Computed values

## hexagonal Cu<sub>5</sub>FeIn<sub>6</sub>O<sub>13</sub> (space group P-6m2), element: Fe
PBEsol+U+V (U and V by linear response) results
PBEsol+U+V band gap: 0.39 eV